Simulation summary

formula; symmetry; case; theory; V/N [Å^3/atom]
CaMo2O4; I41/amd; +1.2% uniaxial strain along [100]; GGA-PBEsol; 11